## two-atom system of uncharged Co and Sr in free space, most stable electronic state found, plus sign indicates excess positive charge on the Sr side
scalar-relativistic r²SCAN results
μ(R = 1.2 Å): 3.98 D
μ(R = 1.3 Å): 4.31 D
μ(R = 1.4 Å): 4.53 D
μ(R = 1.5 Å): 4.62 D
μ(R = 1.6 Å): 4.64 D
μ(R = 1.8 Å): 3.38 D

## gaseous [Pb(OtBu)2]2
PBE0-D3(BJ) results
μ: 1.32 D
highest occupied molecular orbital eigenvalue, ε_HOMO: -6.14 eV
calculated HOMO/LUMO gap, ΔEH-L: 5.24 eV
E_ZPVE: 1314.0 kJ mol⁻¹
standard molar entropy at 298 K: 829 J/(mol K)
harmonic frequency of the strongest IR band: 1225 cm^-1

## gaseous InCl3(py), name: trichloro(pyridine)indium
ωB97M-V without VV10//ωB97X-D3(BJ) results
dipole moment μ: 8.67 D

## gaseous SiF3(SMe), name: trifluoro(methanethiolato)silane
ωB97M-V without VV10//ωB97X-D3(BJ) results
dipole moment μ: 2.47 D

## gaseous Al(NHtBu)3
PBE0-D3(BJ) results
μ: 0.02 D
highest occupied molecular orbital eigenvalue, ε_HOMO: -6.10 eV
calculated HOMO/LUMO gap, ΔEH-L: 5.71 eV
E_ZPVE: 1092.3 kJ mol⁻¹
standard molar entropy at 298 K: 623 J/(mol K)
harmonic frequency of the strongest IR band: 1273 cm^-1

## two-atom system of uncharged Fe and Kr in free space, most stable electronic state found, plus sign indicates excess positive charge on the Kr side
scalar-relativistic r²SCAN results
μ(R = 0.6 Å): 2.65 D
μ(R = 0.7 Å): 2.08 D
μ(R = 0.8 Å): 0.42 D
μ(R = 0.9 Å): -0.20 D
μ(R = 1 Å): 0.12 D
μ(R = 1.1 Å): -0.48 D

## gaseous ZrF4(py), name: tetrafluoro(pyridine)zirconium
ωB97M-V without VV10//ωB97X-D3(BJ) results
dipole moment μ: 7.52 D

## gaseous Ir(chd), name: (1,3-cyclohexadiene)iridium
ωB97M-V without VV10//ωB97X-D3(BJ) results
dipole moment μ: 1.90 D

## gaseous MoO2(CH3O)F
ωB97X-D3(BJ) results
μ: 3.67 D

## gaseous Zr(SH)4, name: tetrakis(sulfanyl)zirconium
ωB97M-V without VV10//ωB97X-D3(BJ) results
dipole moment μ: 0.02 D

## two-atom system of uncharged He and Be in free space, most stable electronic state found, plus sign indicates excess positive charge on the Be side
scalar-relativistic r²SCAN results
μ(R = 0.25 Å): -1.23 D
μ(R = 0.3 Å): -1.59 D
μ(R = 0.35 Å): -1.92 D
μ(R = 0.4 Å): -2.23 D
μ(R = 0.45 Å): -2.51 D
μ(R = 0.5 Å): -2.77 D

## gaseous Se(iPr)Cl
PBE0-D3(BJ) results
μ: 2.50 D
highest occupied molecular orbital eigenvalue, ε_HOMO: -6.44 eV
calculated HOMO/LUMO gap, ΔEH-L: 4.58 eV
E_ZPVE: 250.0 kJ mol⁻¹
standard molar entropy at 298 K: 355 J/(mol K)
harmonic frequency of the strongest IR band: 3047 cm^-1